Relaxed structures from a DFT study of these cases:
- an O vacancy with added 2 H near the interface of amorphous La2O3 on amorphous SiO2
- an O vacancy near the interface of amorphous La2O3 on amorphous SiO2

They can include metastable forms and reference structures, such as a clean host or a free molecule. Learned potentials proposed many of the starting structures, and made any amorphous part.

A periodic cell (H2La36O123Si35, charge +2), relaxed in r2SCAN:
196
Lattice="11 0 0 0 11 0 0 0 26.0342" pbc="T T T"
O 4.708 5.807 0.247
O 5.785 8.173 0.193
O 0.923 8.163 0.298
La 1.348 0.814 0.407
O 7.432 10.906 0.511
O 2.8 3.287 0.732
O 9.989 0.412 0.827
La 8.758 2.975 0.778
O 0.212 3.339 0.929
La 10.351 6.391 0.86
O 3.002 10.37 1.041
La 2.817 7.198 1.373
O 6.096 3.198 1.476
O 8.761 4.915 2.217
La 7.311 8.99 2.196
O 5.387 10.64 2.312
O 0.987 6.138 2.502
O 9.499 8.172 2.527
La 6.324 5.277 2.667
O 8.668 2.038 2.913
O 1.355 0.896 2.953
La 2.319 4.053 3.076
O 3.957 5.706 3.139
La 10.127 0.067 3.324
La 6.509 1.46 3.373
O 2.66 8.421 3.381
La 3.232 10.631 3.39
O 6.41 7.46 3.754
O 7.894 10.36 4.081
La 0.12 7.471 4.258
O 6.848 3.93 4.433
La 9.382 3.98 4.362
O 3.496 2.744 4.629
O 0.843 4.248 4.931
O 10.312 1.772 5.023
La 4.124 7.361 4.961
O 10.582 9.554 5.208
O 9.249 6.246 5.529
La 7.815 8.285 5.585
O 6.259 1.285 5.692
La 1.513 1.88 5.658
O 2.823 10.795 5.856
La 5.277 3.473 6.125
O 1.742 7.494 6.09
La 8.626 0.866 6.347
O 5.594 8.54 6.401
O 4.062 5.601 6.513
La 1.708 5.315 6.953
La 1.283 9.601 7.063
O 8.822 3.025 7.42
La 5.042 10.652 7.48
O 1.627 2.948 7.731
O 10.583 0.253 7.887
La 8.734 5.659 7.9
O 8.345 8.028 7.933
O 6.395 4.811 8.107
O 7.387 0.226 8.198
O 4.93 2.068 8.202
O 10.982 5.471 8.566
La 4.988 6.522 8.678
H 6.772 8.613 8.73
O 3.042 9.822 8.67
La 7.117 2.578 9.121
La 10.599 2.741 9.122
O 2.943 5.478 9.196
O 5.984 8.818 9.291
La 9.166 9.993 9.297
La 3.214 2.964 9.457
O 8.664 4.42 10.06
O 9.085 1.349 10.27
La 1.068 6.028 10.513
O 0.177 8.81 10.595
O 1.055 3.719 10.75
La 2.373 9.992 10.848
O 2.428 1.283 10.897
O 5.983 6.453 11.145
H 3.259 7.595 11.247
O 6.509 2.422 11.489
O 8.377 9.812 11.533
O 4.092 3.761 11.626
La 6.306 8.734 11.672
La 7.993 5.207 12.032
O 4.746 10.454 12.259
La 8.485 1.126 12.388
Si 5.366 3.097 12.408
La 1.898 2.669 12.633
O 10.586 6.255 12.671
La 4.313 5.991 12.828
La 10.185 8.744 12.755
O 0.055 1.375 13.077
O 1.93 5.176 13.091
O 1.47 9.6 13.148
O 5.991 4.346 13.225
O 4.625 1.959 13.335
O 8.867 3.352 13.265
O 8.073 7.52 13.268
Si 4.721 0.343 13.596
Si 0.556 5.645 13.823
O 5.621 7.653 13.911
O 9.53 10.642 14.116
O 3.351 0.09 14.421
O 6.115 0.147 14.46
Si 10.646 0.732 14.521
O 10.858 4.402 14.62
Si 7.098 7.671 14.574
Si 2.053 10.117 14.552
Si 9.508 3.467 14.738
O 0.928 6.81 14.931
O 0.921 0.051 15.29
O 9.973 2.015 15.317
O 3.516 6.264 15.402
O 2.547 8.823 15.405
O 7.392 9.063 15.366
O 8.357 4.083 15.708
O 7.43 6.519 15.66
Si 2.236 7.29 15.763
Si 6.709 10.443 15.827
O 5.671 4.696 16.158
Si 7.264 5.086 16.366
O 7.774 0.389 16.605
Si 4.255 5.338 16.591
O 5.463 10.172 16.823
O 3.137 4.221 16.934
O 2.095 7.225 17.372
O 0.973 2.842 17.694
O 4.504 6.341 17.834
Si 8.271 1.106 17.973
O 7.606 5.123 17.959
O 9.883 1.284 18.057
O 7.559 2.55 18.156
Si 2.381 3.479 18.163
Si 3.36 7.361 18.399
Si 5.199 9.822 18.378
O 3.924 8.851 18.469
O 3.402 2.329 18.642
Si 10.754 2.487 18.712
O 9.764 3.766 18.897
Si 8.144 3.892 18.87
O 6.53 9.101 19.005
O 4.85 0.178 19.194
O 7.862 0.28 19.29
O 1.966 4.508 19.354
Si 3.786 1.237 19.765
O 2.921 6.887 19.853
Si 7.601 9.859 19.969
O 0.391 2.097 20.16
O 9.039 9.15 20.244
O 2.457 0.453 20.254
O 7.618 4.028 20.395
Si 2.534 5.471 20.518
Si 1.117 0.938 21.037
O 4.439 2.077 21.001
O 3.865 4.733 21.055
O 0.051 10.743 21.146
O 0.356 8.15 21.178
Si 10.272 9.346 21.302
O 6.807 10.091 21.359
O 1.522 5.875 21.73
Si 4.422 3.455 21.842
Si 7.465 3.783 21.974
Si 1.365 7.43 22.225
O 2.893 8.039 22.251
O 8.04 2.33 22.448
O 5.891 3.804 22.39
O 1.639 1.492 22.474
O 8.157 4.976 22.809
O 9.602 9.333 22.767
Si 6.346 10.01 22.87
O 3.519 3.267 23.186
O 4.801 9.602 23.151
Si 3.882 8.295 23.481
O 6.464 0.462 23.588
Si 2.458 2.121 23.719
O 0.836 7.723 23.728
O 7.209 8.908 23.678
Si 7.619 1.608 23.845
O 4.851 7.071 23.904
Si 8.789 8.645 23.949
O 9.049 7.072 24.114
Si 8.336 5.615 24.279
O 8.901 0.856 24.523
O 1.353 2.911 24.643
O 3.358 1.237 24.739
O 0.936 10.305 24.72
O 3.031 8.644 24.835
O 7.037 2.658 24.899
Si 1.325 8.789 24.905
O 6.889 5.899 25.012
O 9.237 4.808 25.305
Si 5.581 6.821 25.358
O 9.16 9.3 25.386
La 4.936 3.525 25.605
Si 8.881 10.853 25.837
O 1.487 5.448 25.872
Si 1.429 3.868 26.017
La 4.892 10.518 25.981

A periodic cell (H2La36O123Si35, charge +2), relaxed in r2SCAN:
196
Lattice="11 0 0 0 11 0 0 0 26.0342" pbc="T T T"
O 4.677 5.807 0.231
O 5.756 8.171 0.169
O 0.901 8.147 0.295
La 1.315 0.793 0.407
O 7.396 10.93 0.47
O 2.79 3.275 0.747
O 9.952 0.401 0.83
La 8.736 2.965 0.768
O 0.191 3.319 0.923
La 10.35 6.367 0.871
O 2.97 10.332 1.033
La 2.807 7.213 1.381
O 6.109 3.211 1.472
La 7.29 9.009 2.121
O 8.771 4.907 2.218
O 5.365 10.653 2.286
O 0.977 6.132 2.517
O 9.483 8.194 2.583
La 6.335 5.287 2.669
O 1.306 0.84 2.916
O 8.668 2.035 2.91
La 2.363 4.058 3.093
O 3.967 5.727 3.143
La 10.088 0.048 3.325
La 6.499 1.457 3.384
O 2.635 8.414 3.395
La 3.209 10.633 3.379
O 6.428 7.487 3.71
O 7.841 10.371 3.992
La 9.396 3.954 4.334
La 0.147 7.469 4.274
O 6.869 3.992 4.448
O 3.549 2.679 4.59
O 0.875 4.237 4.935
O 10.32 1.736 5.021
La 4.147 7.376 4.979
La 7.886 8.287 5.443
O 10.288 9.47 5.362
O 9.28 6.251 5.528
O 6.449 1.383 5.706
La 1.527 1.889 5.67
O 2.643 10.761 5.782
O 1.753 7.499 6.088
La 5.318 3.458 6.151
La 8.668 0.819 6.371
O 5.665 8.571 6.373
O 4.095 5.604 6.493
La 1.754 5.323 6.974
La 1.266 9.591 7.106
O 8.901 3.02 7.453
O 1.688 2.96 7.736
La 5.158 10.459 7.73
La 8.755 5.495 7.867
O 10.666 0.324 7.961
O 8.228 7.979 8.039
O 6.439 4.749 8.105
O 4.989 2.005 8.248
O 7.46 0.184 8.28
H 7.365 8.283 8.41
O 0.003 5.485 8.567
O 3.002 9.784 8.678
La 5.048 6.543 8.754
La 7.152 2.537 9.149
La 10.67 2.697 9.149
O 2.974 5.477 9.2
O 5.832 8.767 9.371
La 9.275 10.082 9.415
La 3.273 2.953 9.459
O 8.69 4.396 10.059
O 9.146 1.335 10.336
La 1.102 6.009 10.524
O 0.186 8.864 10.63
O 1.1 3.715 10.76
O 2.446 1.273 10.888
La 2.41 9.979 10.885
O 6 6.407 11.132
H 3.228 7.553 11.288
O 6.535 2.4 11.509
O 4.125 3.754 11.629
La 6.303 8.742 11.581
O 8.417 9.838 11.585
La 8.017 5.207 12.032
O 4.751 10.461 12.264
Si 5.393 3.091 12.418
La 8.496 1.123 12.463
La 1.94 2.658 12.64
O 10.626 6.251 12.67
La 4.341 5.985 12.844
La 10.203 8.74 12.809
O 0.089 1.389 13.115
O 1.959 5.154 13.116
O 6.023 4.336 13.235
O 1.49 9.615 13.182
O 4.636 1.961 13.344
O 8.899 3.362 13.277
O 8.11 7.486 13.272
Si 4.742 0.344 13.603
Si 0.585 5.643 13.832
O 5.636 7.655 13.882
O 9.572 10.649 14.163
O 3.383 0.092 14.446
O 6.144 0.165 14.459
Si 10.683 0.748 14.559
O 10.874 4.421 14.649
Si 7.109 7.671 14.551
Si 2.08 10.128 14.584
Si 9.528 3.483 14.755
O 0.953 6.826 14.924
O 0.959 0.072 15.329
O 9.987 2.029 15.34
O 7.408 9.066 15.339
O 3.534 6.27 15.413
O 2.567 8.832 15.437
O 8.366 4.098 15.71
O 7.411 6.53 15.663
Si 2.254 7.295 15.773
Si 6.723 10.438 15.821
O 5.675 4.687 16.163
Si 7.266 5.095 16.365
O 7.78 0.378 16.616
Si 4.261 5.33 16.597
O 5.467 10.159 16.804
O 3.137 4.212 16.925
O 2.102 7.211 17.38
O 0.973 2.83 17.693
O 4.507 6.319 17.851
Si 8.27 1.106 17.98
O 7.611 5.13 17.957
O 9.883 1.276 18.07
O 7.563 2.555 18.149
Si 2.378 3.477 18.157
Si 3.367 7.347 18.407
Si 5.199 9.816 18.361
O 3.932 8.838 18.462
O 3.4 2.333 18.649
Si 10.755 2.483 18.714
O 9.768 3.765 18.892
Si 8.149 3.896 18.863
O 6.536 9.104 18.986
O 4.841 0.172 19.174
O 7.85 0.293 19.303
O 1.955 4.515 19.337
Si 3.783 1.23 19.76
O 2.926 6.882 19.863
Si 7.591 9.863 19.965
O 0.392 2.097 20.164
O 9.029 9.158 20.244
O 2.453 0.447 20.253
O 7.623 4.035 20.388
Si 2.522 5.464 20.513
Si 1.114 0.934 21.038
O 4.441 2.058 21.002
O 3.841 4.709 21.055
O 0.337 8.145 21.175
O 0.046 10.74 21.152
Si 10.26 9.347 21.304
O 6.78 10.075 21.348
O 1.507 5.869 21.722
Si 4.417 3.439 21.84
Si 7.46 3.786 21.964
Si 1.346 7.423 22.219
O 2.869 8.044 22.243
O 8.032 2.331 22.434
O 5.885 3.808 22.373
O 1.637 1.486 22.477
O 8.149 4.975 22.809
O 9.588 9.329 22.77
Si 6.327 10.005 22.861
O 3.528 3.246 23.193
O 4.78 9.603 23.15
Si 3.86 8.292 23.471
O 6.455 0.46 23.57
Si 2.453 2.112 23.724
O 0.817 7.704 23.724
O 7.189 8.902 23.667
Si 7.605 1.609 23.83
O 4.829 7.066 23.884
Si 8.767 8.641 23.945
O 9.028 7.071 24.12
Si 8.317 5.613 24.28
O 8.894 0.863 24.507
O 1.353 2.908 24.647
O 3.342 1.22 24.747
O 0.904 10.286 24.716
O 3.009 8.635 24.827
O 7.021 2.658 24.883
Si 1.302 8.771 24.901
O 6.863 5.892 25.004
O 9.214 4.808 25.311
Si 5.552 6.815 25.341
O 9.124 9.3 25.386
La 4.929 3.525 25.614
Si 8.854 10.861 25.818
O 1.472 5.434 25.89
Si 1.419 3.853 26.029
La 4.851 10.522 25.962

A periodic cell (H2La36O123Si35, charge +2), relaxed in r2SCAN:
196
Lattice="11 0 0 0 11 0 0 0 26.0342" pbc="T T T"
La 4.913 10.493 0.013
O 4.718 5.8 0.249
O 0.934 8.176 0.331
O 5.812 8.161 0.254
La 1.349 0.864 0.368
O 7.433 10.883 0.582
O 2.77 3.356 0.689
O 9.993 0.452 0.81
La 8.746 2.99 0.755
La 10.307 6.433 0.849
O 0.183 3.346 0.901
O 3.002 10.444 1.041
La 2.786 7.062 1.359
O 6.02 3.197 1.497
O 8.716 4.946 2.174
La 7.311 8.993 2.367
O 5.358 10.63 2.415
O 0.917 6.077 2.523
O 9.52 8.21 2.497
La 6.303 5.299 2.666
O 1.383 1.08 2.907
O 8.595 2.06 2.885
La 2.316 3.896 3.075
O 3.947 5.613 3.146
La 10.139 0.14 3.281
O 2.679 8.322 3.32
La 6.427 1.54 3.351
La 3.114 10.572 3.391
O 6.358 7.483 3.857
La 0.153 7.557 4.19
La 9.414 4.046 4.297
O 8.016 10.286 4.292
O 6.828 3.95 4.433
O 3.512 2.642 4.628
O 0.867 4.073 4.929
La 4.078 7.267 4.941
O 0.312 9.819 4.863
O 10.234 1.765 5.011
O 9.386 6.18 5.504
La 1.449 1.759 5.633
O 6.22 1.323 5.693
La 7.639 8.387 5.906
O 3.059 10.719 5.888
La 5.239 3.48 6.119
O 1.728 7.431 6.085
La 8.506 0.97 6.338
O 3.991 5.511 6.487
O 5.455 8.234 6.657
La 1.665 5.232 6.902
La 1.376 9.561 7.014
La 4.961 10.671 7.401
O 8.787 3.053 7.525
O 7.475 10.303 7.521
O 1.675 2.84 7.693
O 10.641 0.24 7.815
La 8.814 5.623 7.842
O 8.743 7.896 7.991
O 6.382 4.916 8.095
O 5.04 2.041 8.256
O 10.992 5.24 8.566
La 4.942 6.626 8.624
O 3.044 9.82 8.639
H 6.605 9.105 8.754
La 10.639 2.627 9.046
La 7.091 2.894 9.238
O 2.923 5.438 9.173
La 9.29 9.849 9.2
La 3.236 2.942 9.444
O 5.891 8.957 9.404
O 8.899 1.328 10.056
O 8.579 4.53 10.149
La 1.06 5.925 10.49
O 0.217 8.825 10.549
O 1.058 3.627 10.731
La 2.43 9.96 10.833
O 2.468 1.254 10.887
O 5.978 6.503 11.204
H 3.211 7.543 11.214
O 6.504 2.405 11.547
O 8.436 9.791 11.452
O 4.103 3.75 11.624
La 6.342 8.762 11.722
La 7.996 5.28 12.143
La 8.501 1.115 12.264
O 4.734 10.45 12.294
Si 5.358 3.098 12.447
La 1.911 2.626 12.626
O 10.568 6.249 12.662
La 10.213 8.749 12.711
La 4.308 6.008 12.822
O 0.023 1.354 13.019
O 1.902 5.141 13.066
O 1.49 9.599 13.114
O 8.843 3.318 13.251
O 5.969 4.356 13.257
O 8.094 7.587 13.311
O 4.603 1.964 13.368
Si 4.706 0.345 13.625
Si 0.539 5.626 13.809
O 5.634 7.647 13.946
O 9.482 10.641 14.056
O 3.326 0.101 14.44
O 6.098 0.14 14.485
Si 10.607 0.716 14.471
Si 2.039 10.11 14.534
O 10.822 4.395 14.606
Si 7.107 7.689 14.615
Si 9.485 3.439 14.722
O 0.925 6.789 14.915
O 0.875 0.025 15.243
O 9.976 1.996 15.294
O 3.507 6.261 15.399
O 2.528 8.815 15.383
O 7.377 9.063 15.436
O 8.336 4.051 15.701
O 7.462 6.5 15.654
Si 2.224 7.283 15.753
Si 6.696 10.457 15.858
O 5.666 4.709 16.17
Si 7.265 5.074 16.367
O 7.77 0.405 16.617
Si 4.25 5.35 16.597
O 3.133 4.234 16.949
O 5.45 10.203 16.856
O 2.082 7.237 17.362
O 0.966 2.858 17.701
O 4.492 6.364 17.834
Si 8.269 1.111 17.988
O 7.609 5.12 17.958
O 9.879 1.297 18.059
O 7.549 2.551 18.179
Si 2.377 3.487 18.173
Si 3.342 7.378 18.396
Si 5.187 9.834 18.406
O 3.907 8.868 18.478
O 3.394 2.328 18.639
Si 10.748 2.498 18.718
O 9.756 3.774 18.911
Si 8.137 3.895 18.882
O 6.516 9.105 19.033
O 4.849 0.186 19.231
O 7.87 0.275 19.301
O 1.966 4.506 19.374
Si 3.776 1.25 19.775
O 2.889 6.906 19.847
Si 7.598 9.859 19.989
O 0.383 2.104 20.164
O 2.45 0.461 20.26
O 9.032 9.143 20.263
O 7.603 4.036 20.403
Si 2.53 5.489 20.523
Si 1.107 0.944 21.039
O 4.42 2.106 21.004
O 3.885 4.776 21.044
O 0.044 10.747 21.145
O 0.355 8.155 21.209
Si 10.268 9.351 21.318
O 6.812 10.104 21.382
O 1.525 5.881 21.746
Si 4.412 3.488 21.837
Si 7.454 3.795 21.983
Si 1.365 7.433 22.253
O 2.899 8.031 22.279
O 5.88 3.812 22.406
O 1.63 1.503 22.473
O 8.031 2.345 22.467
O 8.143 4.997 22.805
O 9.595 9.357 22.782
Si 6.333 10.031 22.888
O 3.486 3.318 23.166
O 4.791 9.614 23.162
Si 3.887 8.302 23.506
O 6.427 0.49 23.597
Si 2.445 2.159 23.705
O 7.204 8.95 23.716
O 0.842 7.726 23.758
Si 7.595 1.618 23.858
O 4.874 7.094 23.933
Si 8.785 8.669 23.965
O 9.04 7.093 24.106
Si 8.338 5.632 24.274
O 8.854 0.843 24.544
O 1.322 2.944 24.615
O 3.355 1.296 24.733
O 0.95 10.306 24.726
O 7.026 2.671 24.916
O 3.042 8.641 24.867
Si 1.335 8.793 24.936
O 6.903 5.907 25.03
O 9.25 4.818 25.282
Si 5.601 6.831 25.387
O 9.172 9.307 25.404
La 4.909 3.524 25.584
O 1.42 5.483 25.837
Si 8.864 10.849 25.868
Si 1.382 3.904 25.986

A periodic cell (H2La36O123Si35, charge +1, net moment 1 μB), relaxed in r2SCAN:
196
Lattice="11 0 0 0 11 0 0 0 26.0342" pbc="T T T"
La 4.816 10.552 0.098
O 4.71 5.841 0.265
O 5.771 8.22 0.254
La 1.279 0.971 0.396
O 0.88 8.217 0.396
O 7.36 10.977 0.583
O 2.692 3.464 0.736
O 9.919 0.536 0.821
La 8.65 3.093 0.785
O 0.091 3.456 0.877
La 10.247 6.464 0.935
O 2.919 10.586 1.132
La 2.748 7.024 1.397
O 5.96 3.212 1.502
O 8.601 5.027 2.231
La 7.274 9.053 2.306
O 5.311 10.631 2.434
O 0.839 6.115 2.589
O 9.522 8.303 2.595
La 6.151 5.307 2.727
O 1.269 1.298 2.842
O 8.543 2.142 2.869
La 2.205 3.849 3.165
O 3.829 5.629 3.153
La 10.078 0.285 3.272
O 2.555 8.377 3.284
La 6.407 1.509 3.424
La 2.991 10.685 3.504
O 6.315 7.555 3.809
La 0.329 7.81 4.12
O 7.988 10.354 4.213
O 6.664 3.912 4.448
La 9.228 4.11 4.415
O 3.369 2.438 4.682
O 0.744 10.241 4.809
O 10.019 1.825 5.035
O 0.719 4.067 5
La 4.025 7.419 5.051
O 6.272 1.298 5.74
La 1.184 1.837 5.744
O 8.943 6.177 5.704
La 7.671 8.244 5.702
O 3.533 9.876 5.819
O 1.708 7.48 6.028
La 5.128 3.415 6.197
O 3.932 5.478 6.433
La 8.462 0.902 6.458
O 5.648 8.001 6.767
La 1.636 5.319 7.003
La 1.451 9.652 6.989
O 8.747 3.109 7.527
La 5.069 10.385 7.537
O 7.641 10.025 7.579
O 10.731 0.448 7.719
O 1.668 2.928 7.703
La 8.657 5.604 8.025
O 6.352 4.739 8.097
O 5.102 1.877 8.262
H 7.432 8.43 8.543
O 10.878 5.191 8.639
O 2.858 10.783 8.569
La 4.959 6.564 8.694
O 2.738 5.97 9.05
La 10.57 2.714 9.062
O 7.795 7.733 9.132
La 9.506 9.912 9.238
La 7.016 2.806 9.264
La 3.106 2.146 9.394
O 4.866 8.905 9.612
O 8.896 1.24 9.991
O 8.556 4.425 10.211
O 0.315 8.798 10.454
La 1.109 5.798 10.563
O 1.182 3.421 10.696
La 2.733 9.698 10.77
O 2.572 0.912 11.227
O 5.896 6.377 11.177
O 4.102 3.56 11.439
La 6.418 8.648 11.367
O 8.565 9.791 11.402
O 6.517 2.263 11.548
H 2.905 7.311 11.537
La 7.96 5.236 12.176
La 8.498 1.034 12.255
O 5.003 10.38 12.28
Si 5.323 2.992 12.352
La 10.308 8.705 12.648
La 1.963 2.51 12.671
O 10.6 6.193 12.686
La 4.313 5.949 12.861
O 10.935 1.386 12.961
O 1.9 5.009 13.141
O 1.575 9.556 13.053
O 5.917 4.253 13.18
O 8.15 7.579 13.234
O 4.598 1.889 13.338
O 8.799 3.279 13.26
Si 4.834 0.279 13.59
Si 0.539 5.55 13.848
O 5.669 7.624 13.826
O 9.58 10.547 14.062
Si 10.635 0.706 14.417
O 3.493 10.924 14.419
O 6.205 0.214 14.514
Si 7.131 7.695 14.504
Si 2.108 10.09 14.464
Si 9.45 3.386 14.724
O 10.77 4.361 14.655
O 0.922 6.718 14.952
O 1.012 0.143 15.105
O 9.955 1.938 15.283
O 3.517 6.309 15.425
O 2.422 8.819 15.425
O 7.367 9.035 15.401
O 7.476 6.464 15.53
O 8.297 3.993 15.71
Si 2.193 7.278 15.777
Si 6.745 10.448 15.854
O 5.65 4.741 16.158
Si 7.261 5.082 16.32
Si 4.247 5.388 16.612
O 7.826 0.351 16.668
O 5.484 10.216 16.847
O 3.123 4.277 16.965
O 2.075 7.228 17.393
O 0.953 2.906 17.721
O 7.603 5.152 17.917
O 4.495 6.384 17.865
Si 8.275 1.127 18.013
O 9.885 1.323 18.107
O 7.553 2.573 18.166
Si 2.354 3.555 18.193
Si 3.342 7.407 18.409
Si 5.177 9.875 18.391
O 3.9 8.902 18.454
O 3.367 2.403 18.684
Si 10.739 2.546 18.74
O 9.742 3.818 18.911
Si 8.122 3.934 18.858
O 6.493 9.161 19.061
O 4.81 0.234 19.199
O 7.849 0.338 19.349
O 1.925 4.597 19.372
Si 3.76 1.298 19.788
O 2.901 6.972 19.878
Si 7.553 9.924 20.032
O 0.379 2.172 20.192
O 2.435 0.515 20.29
O 8.983 9.206 20.324
O 7.587 4.09 20.38
Si 2.501 5.558 20.539
O 4.426 2.139 21.018
O 3.837 4.803 21.044
Si 1.091 1.003 21.065
O 0.023 10.808 21.158
O 0.295 8.215 21.265
Si 10.227 9.426 21.366
O 6.736 10.175 21.405
Si 4.398 3.531 21.838
O 1.503 5.956 21.765
Si 7.439 3.864 21.966
Si 1.32 7.5 22.302
O 2.839 8.126 22.32
O 5.864 3.895 22.377
O 1.603 1.557 22.505
O 8 2.41 22.458
O 8.139 5.058 22.793
O 9.562 9.475 22.832
Si 6.269 10.118 22.918
O 3.482 3.359 23.172
O 4.731 9.695 23.206
O 6.366 0.587 23.599
Si 3.824 8.387 23.555
Si 2.415 2.234 23.73
O 7.154 9.038 23.729
O 0.802 7.777 23.81
Si 7.546 1.703 23.856
O 4.797 7.162 23.957
Si 8.733 8.756 23.987
O 8.996 7.181 24.07
Si 8.305 5.717 24.26
O 8.796 0.911 24.542
O 1.302 3.052 24.617
O 3.305 1.377 24.778
O 0.882 10.352 24.786
O 6.985 2.773 24.899
O 2.989 8.719 24.924
O 6.859 5.994 24.982
Si 1.276 8.843 25.006
O 9.199 4.923 25.299
Si 5.56 6.889 25.391
O 9.091 9.378 25.442
La 4.851 3.55 25.628
O 1.359 5.578 25.85
Si 8.793 10.936 25.878
Si 1.321 4 26.002

A periodic cell (H2La36O123Si35, charge +1, net moment 1 μB), relaxed in r2SCAN:
196
Lattice="11 0 0 0 11 0 0 0 26.0342" pbc="T T T"
Si 1.339 3.874 0.061
O 4.6 5.754 0.091
La 4.842 10.461 0.05
O 5.721 8.106 0.268
O 0.907 8.168 0.361
La 1.285 0.861 0.468
O 7.367 10.837 0.566
O 9.931 0.411 0.83
La 8.681 2.959 0.766
O 2.705 3.331 0.83
O 0.089 3.292 0.91
La 10.3 6.393 0.893
O 2.97 10.472 1.117
La 2.771 6.99 1.387
O 6.066 3.198 1.519
O 8.726 4.963 2.19
La 7.21 8.957 2.356
O 5.351 10.539 2.446
O 0.867 6.085 2.591
O 9.481 8.344 2.612
La 6.383 5.257 2.725
O 8.571 2.011 2.847
O 1.273 0.965 2.977
O 4.027 5.657 2.961
La 10.012 0.025 3.302
La 2.629 3.747 3.314
La 6.349 1.479 3.449
O 2.694 8.285 3.381
La 3.081 10.603 3.483
O 6.395 7.446 3.943
O 4.077 2.225 4.149
La 0.153 7.577 4.21
La 9.514 3.891 4.261
O 7.853 10.269 4.352
O 6.909 3.972 4.512
O 0.913 3.634 4.885
La 3.983 7.107 4.93
O 0.316 9.845 4.937
O 9.989 1.62 5.091
O 3.526 4.908 5.689
O 9.974 5.784 5.655
La 1.133 1.487 5.844
O 6.272 1.297 5.871
La 7.423 8.513 5.891
O 2.908 10.747 6.035
La 5.279 3.441 6.137
O 1.785 7.354 6.071
La 8.453 0.96 6.581
La 1.353 5.126 6.723
O 5.282 8.22 6.696
La 1.259 9.365 7.107
O 8.692 3.115 7.527
O 9.067 8.093 7.535
La 4.728 10.681 7.539
O 10.629 0.197 7.755
O 1.451 2.842 7.753
La 8.787 5.742 7.83
O 7.24 10.253 7.841
O 6.251 5.052 8.05
O 4.887 2.086 8.274
O 10.874 5.289 8.613
H 6.755 9.675 8.556
O 2.934 9.685 8.696
La 4.907 6.884 8.892
O 2.846 5.566 9.001
La 10.506 2.823 9.2
La 6.972 2.986 9.224
La 9.389 9.747 9.262
La 3.122 3.122 9.389
O 5.756 9.049 9.501
O 8.811 1.365 9.984
O 8.556 4.451 10.11
La 1.028 6.102 10.431
O 0.291 8.927 10.515
O 2.435 1.354 10.849
O 1.049 3.796 10.769
La 2.47 10.054 10.896
O 5.889 6.574 11.164
H 3.176 7.536 11.175
O 6.469 2.434 11.534
O 8.491 9.935 11.477
O 4.101 3.833 11.575
La 6.386 8.864 11.651
La 8.037 5.427 12.05
La 8.492 1.21 12.222
O 4.738 10.541 12.317
Si 5.346 3.179 12.416
La 1.928 2.717 12.615
O 10.635 6.317 12.682
La 10.178 8.787 12.714
La 4.31 6.085 12.861
O 0.026 1.445 13.003
O 1.485 9.641 13.14
O 8.863 3.452 13.208
O 5.976 4.437 13.211
O 1.957 5.19 13.161
O 4.571 2.065 13.361
O 8.116 7.632 13.373
Si 4.69 0.446 13.636
Si 0.575 5.692 13.847
O 5.628 7.728 13.933
O 9.472 10.724 14.038
O 3.302 0.189 14.439
Si 10.587 0.806 14.447
O 6.064 0.268 14.528
O 10.822 4.479 14.642
Si 7.086 7.767 14.628
Si 2.018 10.191 14.551
Si 9.469 3.542 14.694
O 0.934 6.863 14.96
O 0.853 0.121 15.237
O 9.932 2.083 15.263
O 3.516 6.363 15.45
O 2.504 8.916 15.441
O 7.343 9.157 15.431
O 8.313 4.152 15.674
O 7.395 6.608 15.719
Si 2.221 7.374 15.795
Si 6.662 10.539 15.87
O 5.647 4.764 16.187
Si 7.245 5.152 16.375
Si 4.237 5.414 16.625
O 7.749 0.455 16.651
O 5.413 10.269 16.866
O 3.113 4.298 16.965
O 2.079 7.306 17.406
O 0.957 2.898 17.729
O 4.482 6.399 17.885
Si 8.254 1.168 18.009
O 7.602 5.175 17.967
O 9.867 1.345 18.083
O 7.542 2.612 18.173
Si 2.363 3.544 18.189
Si 3.337 7.422 18.441
Si 5.172 9.893 18.415
O 3.907 8.911 18.521
O 3.385 2.39 18.661
Si 10.736 2.546 18.744
O 9.747 3.825 18.925
Si 8.127 3.949 18.889
O 6.515 9.176 19.019
O 4.825 0.239 19.245
O 7.846 0.356 19.337
O 1.944 4.562 19.388
Si 3.753 1.301 19.794
O 2.883 6.944 19.889
Si 7.578 9.925 19.999
O 0.359 2.154 20.199
O 2.421 0.517 20.272
O 9.016 9.211 20.258
O 7.592 4.063 20.41
Si 2.498 5.53 20.557
O 4.394 2.14 21.03
Si 1.088 0.993 21.074
O 3.826 4.796 21.104
O 0.305 8.195 21.229
O 0.028 10.791 21.174
Si 10.234 9.403 21.334
O 6.779 10.129 21.388
O 1.475 5.924 21.762
Si 4.384 3.511 21.883
Si 7.435 3.805 21.989
Si 1.313 7.474 22.277
O 2.836 8.091 22.283
O 5.862 3.849 22.4
O 1.615 1.531 22.514
O 7.998 2.347 22.465
O 8.143 4.989 22.815
O 9.54 9.406 22.786
Si 6.288 10.06 22.893
O 4.738 9.662 23.145
O 3.486 3.308 23.222
Si 3.843 8.347 23.499
O 6.38 0.518 23.593
O 7.155 8.976 23.721
Si 2.43 2.159 23.769
O 0.8 7.752 23.785
Si 7.553 1.633 23.865
O 4.854 7.148 23.873
O 9.002 7.106 24.046
Si 8.737 8.679 23.956
Si 8.31 5.649 24.277
O 8.8 0.847 24.566
O 1.331 2.948 24.69
O 3.337 1.288 24.792
O 0.921 10.322 24.777
O 6.98 2.697 24.906
O 3.014 8.664 24.875
O 6.871 5.941 25.007
Si 1.302 8.807 24.977
O 9.211 4.854 25.309
Si 5.532 6.813 25.336
O 9.132 9.291 25.401
La 4.854 3.469 25.677
O 1.36 5.452 25.913
Si 8.808 10.828 25.876
